An F atom (bonded to Al of the surface) of reacted SiF4 (split into F3Si (on Al, F and O) and F (on Al)) on amorphous Al2O3 with a surface fluorine density of 7.2 nm⁻² (surface concentration Γ = 0.90 nm⁻²) was studied in r2SCAN on r2SCAN+rVV10 geometries (remark: one small patch, and a learned potential made the glass; the surface is metastable, as it has a lower form; other products may be lower), where its Bader charge on F in the ground state equals -0.84 e, its Bader atomic charge q(F) in the core-hole final state, hole charge counted equals 0.03 e and its adsorbate Bader electron gain in the core-hole state (overstates charge transfer) equals 0.14.
the gas-phase electron-impact dissociative ionization InH3(C2H4) + e⁻ → InH3⁺ (weakly bound complex) + C2H4 + 2e⁻ was studied in r2SCAN-D4//ωB97X-D3(BJ) (remark: not checked against measurements), where its thermochemical onset at 0 K equals 9.87 eV.
Within transition-state theory on rev-vdW-DF2//r2SCAN+rVV10 (no better than guessing on published processes), the initial uptake of bis(acetylacetonato)dicarbonylruthenium with no inhibitor on amorphous WO3 slab model of tungsten native oxide with 4.1 OH/nm² relative to an amorphous SiO2 slab with 4.1 OH/nm² (precursor partial pressure 10 Pa) (remark: this method missed its lab check on sticking probabilities; first steps on ideal surfaces, not a film's selectivity; one patch of a glass that a learned potential made; the slab has a lower form; this approach missed its lab check on selectivity; uptake on SiO2 is rough; uptake on oxidised W may be too high) is found to have a decimal log of the ratio of uptake rates on oxidized W and on SiO2 at 250 °C of 4.6 and a decimal log of the ratio of uptake rates on oxidized W and on SiO2 at 350 °C of 3.1.
the Al(C2H5)2 + RuF5 → Al(C2H5)2F + RuF4 reaction with all species adsorbed on Al-terminated RuAl(100) was studied in rev-vdW-DF2 (remark: this method puts whole depositions too far uphill), where its energy change of the surface reaction, each species adsorbed on its own equals -2.62 eV.
An O atom (in C2H6AlO3; bonded to H and O; donating an H bond to O) of the adsorbed product of the step O-AlMe2* + O3 → O-AlMe(CH2-OOOH)* (earlier: AlMe3 monomer binds at O-H and loses Me as CH4) on α-cristobalite SiO2(101) with 4.9 single silanols per nm² (coverage 0.61 per nm²) was studied in r2SCAN ΔSCF on r2SCAN+rVV10 geometries (remark: not checked against measurements; the product may have lower forms; less sure, as electrons probably drifted into a level that the hole pulls down), where its chemical shift ΔE_b of the oxygen 1s binding energy relative to oxygen bonded to oxygen in O3 vapour equals -2.76 eV and its final-state contribution ΔE_final to the O 1s BE shift from O bonded to a neighboring O in gaseous O3 equals -1.45 eV.
an isolated H⁰–Li⁰ atom pair (lowest state identified, spin-unrestricted SCF) was studied in scalar-relativistic r2SCAN, where its ⟨S²⟩ at 0.6 Å equals 0.00, its ⟨S²⟩ at 0.7 Å equals 0.00, its ⟨S²⟩ at 0.8 Å equals 0.00, its ⟨S²⟩ at 0.9 Å equals 0.00, its ⟨S²⟩ at 1 Å equals 0.00 and its ⟨S²⟩ at 1.1 Å equals 0.00.
A surface Si atom (bonded to 3 Si, and to C of the adsorbate; 0.4 Å below the adsorbate-free surface's top heavy atom) beside intact adsorbed CO2 on adsorbate-free Si(100) with buckled Si-Si dimers in a p(2×2) arrangement (surface concentration Γ = 0.85 nm⁻²) was studied in r2SCAN+rVV10, where its minimum Si–Si bond length equals 2.33 angstrom, its maximum bond distance r_max(Si–Si) equals 2.34 angstrom and its surface–adsorbate Si–C bond length equals 1.99 angstrom.
Within vdW-DF2, atomic Br adsorbed on bare cubic TaN(100), distorted (at an adsorbate coverage of 0.65 per square nanometre) (remark: the thin slab distorts; the surface is metastable, as it has a lower form) is found to have a shortest adsorbate–surface Br–Ta distance of 2.62 angstrom.
An O atom (bonded to 2 Si at 1.60 Å with an angle of 163°; 5.5 Å from the defect's centre; 3.6 Å into the amorphous SiO2 from the interface) at interstitial H (charge +1; 4.8 Å into the amorphous SiO2 from the interface) in a stack of atomistic model 3 of SiO2 on the (001) surface of silicon was studied in r2SCAN ΔSCF on HSE06 geometries (remark: atoms' shifts narrowly missed their lab check; one small model of the interface), where its ΔBE (O 1s, same atom, with defect minus without) equals 0.54 eV.
Within LAK on r2SCAN geometries, a Ga atom (bonded to 5 O; 3.82 Å from the defect) at interstitial H (charge +1; as a hydroxyl; nearest metals Ga at 2.4 Å, Ga at 2.4 Å, Ga at 2.7 Å, Ga at 2.8 Å and Ga at 3.2 Å) in amorphous In-Ga-Zn oxide (In:Ga:Zn = 1:2:1) (remark: such values missed their lab check; a learned potential made the glass; includes a lasting rearrangement of the glass) is found to have a ⁷¹Ga C_Q of 16.8 MHz.
Within r²SCAN, an atom of antimony in place of silicon at the coincidence boundary between Si-terminated (111) CoSi2 and N-terminated (0001) TaN of the WC structure type (one solute per 0.86 nm² of interface, lattice-matched at 7:12 surface cells with a 10.9° twist, mismatch strain of -2.2% and -2.2% taken up by TaN) (remark: this method missed its lab check; an idealized interface, with no sites tried inside the TaN; a lower structure may exist; the clean interface may be only metastable; the conductor would break within itself first; the fracture surfaces are metastable) is found to have a Δ(2γ_int) per solute atom in the Rice-Wang model, solute on the TaN fracture surface (negative = embrittling) of -0.55 eV and a solute effect on work of separation, ΔW_sep per unit area, solute on the TaN cleavage surface of -0.10 J/m^2.
Mn_i diffusion in dimolybdenum nitride (space group I41/amd, no. 141) was studied in r²SCAN (remark: not checked against measurements; the host's order may not be its lowest; the perfect host can distort, which makes this less sure; a lower, rearranged form of the interstitial may be missing; a lower path may be missing), where its 3D migration barrier equals 0.61 eV and its transition-state solution energy of Mn, highest saddle, vs. elemental bulk Mn equals 4.75 eV.
Within RPBE on rescaled r2SCAN geometries, a free-standing [100] NW (diameter 1.16 nm) of rhodium aluminide (space group Pm-3m, no. 221) (wire stoichiometry Al12Rh12, 24 atoms in the 1D unit cell) is found to have a density of states at the Fermi level of 0.432 states/(eV atom).
A surface N atom (bonded to 2 H, N and Al; donating 2 H bonds to N; level with the adsorbate-free surface's top heavy atom) beside reacted F2 (split into HF (with H from the slab, with no bond to the surface) and F (on Al)) on AlN(0001) with its top Al layer fully capped by NH2 and NH3 in a 3:1 ratio (surface concentration Γ = 1.00 nm⁻²) was studied in r2SCAN on r2SCAN+rVV10 geometries (remark: the slab has an unscreened polarization field; other products may be lower), where its Bader charge on N in the ground state equals -1.13 e and its Bader atomic charge q(N) in the core-hole final state, hole charge counted equals -1.09 e.
Within LAK on r2SCAN geometries, In2O3 (Ia-3) doped on In sites at an atomic ratio Nb/(Nb + In) = 6.25% (1.9×10²¹ cm⁻³) (charge-neutral periodic doping, site bonded to 6 oxygen atoms, cell fixed to the undoped r2SCAN lattice, dopant site symmetry 2, no spin-orbit interaction) (remark: the same calculation in HSE06 missed its lab check; another form is close in energy, and other methods may prefer it) is found to have an optical effective mass of electrons m*_opt of 0.551 m_0 and an intraband plasma frequency of 2.19 eV.
Nickel replacing magnesium (Ni_Mg) in magnesium oxide (q = +2, defect density 1×10²⁰ cm⁻³, without phonon-carrier scattering) was studied in r2SCAN + T-matrix and Boltzmann transport (remark: this method missed its lab check on dopants that give free carriers), where its LTC at 300 K with the defect modelled solely by its mass difference ΔM equals 46.5 W/(m·K).
Within PBEsol, one adsorbed Rh atom on an Cu(111) substrate (without surface reaction) (remark: the same calculation in r2SCAN+rVV10 missed its lab check) is found to have an energy required to remove the adatom from the surface to vacuum as a free atom of 4.18 eV.
A single Al self-diffusion hop by the vacancy mechanism in AuAl (space group P21/m, no. 11) (jump between equivalent 2e Al sites (nearest neighbor Au at 2.61 Å), distance 3.43 Å, vector (0, -1, 0) in fractional coordinates, β = 92°) was studied in PBEsol + a wind-force scattering model (remark: the same calculation in r2SCAN missed its lab check; the jump passes through an intermediate minimum), where its K (= Z*_w·ρ, j ∥ jump direction, negative along the electron flow) equals -78 μΩ cm.
an isolated N⁰–In⁰ atom pair (putative electronic ground state) was studied in scalar-relativistic r2SCAN, where its HOMO energy at 0.45 Å equals -7.04 eV, its HOMO energy at 0.5 Å equals -6.80 eV, its HOMO energy at 0.6 Å equals -6.70 eV, its HOMO energy at 0.7 Å equals -6.72 eV, its HOMO energy at 0.8 Å equals -6.81 eV and its HOMO energy at 0.9 Å equals -6.96 eV.
Within RPBE//rev-vdW-DF2, the reaction SiCl(CH3)3* → SiCl(CH3)2* + CH3* on Co(0001) (remark: the path may rise further; only an estimate, as no saddle converged; further bonds break past the saddle) is found to have an E_TS − E(gas-phase reactant) of 1.95 eV.
Within PBEsol, random substitution of aluminum by yttrium in YAl (space group Cmcm, no. 63) (defect-to-lattice-site ratio 6.2:100, corresponding to 12% of the aluminum positions) (remark: even the perfect host changes shape in PBEsol, so it may not keep this structure; a cell changed shape, which a film might not allow) is found to have a mass density of 4.19 g/cm^3 and a (V − V_perfect)/V_perfect at equal number of lattice sites (uncertainty ≥ 0.5 pp) of -0.7 %.
Within r²SCAN, sulfur replacing oxygen paired with a zinc-site vacancy (S_O–V_Zn) in zinc oxide (charge -2, atom: O with 3 Zn at 1.88 to 1.89 Å, 2.3 Å from the defect) is found to have a ground-state Bader charge of O of -1.25 e and an O Bader charge variation ΔQ with respect to the perfect lattice of 0.02 e.
Br2-adsorbed hydroxylated m-HfO2 (-111) surface, 2.3 bridging and 2.3 terminal OH groups/nm² (undissociated, 0.76 molecules/nm²) was studied in r2SCAN+rVV10, where its shortest adsorbate–surface Br–Hf distance equals 3.20 angstrom, its min. d(H···Br), H-bond with surface O-H as the donor equals 2.48 angstrom and its largest Δd(Br-Br) on adsorption equals 0.099 angstrom.
The reaction MoO2Cl2 → MoO2Cl* + Cl* at a full inhibitor layer of acetylacetone (enol) (bound by Hacac → C5H7O2* + ½ H2; 2.5 per nm²) on clean (0001) facet of Ru (supercell area 1.57 nm², p_gas = 10 Pa) was studied in transition-state theory on optB88-vdW//r2SCAN+rVV10 (remark: not checked against measurements; from a constrained structure, not a true saddle; the top may be a constrained point on the way into the layer; with estimated vibrations), where its log10 of the surface reaction rate constant relative to the adsorbed state, k in s⁻¹, T = 400 °C equals 9.6.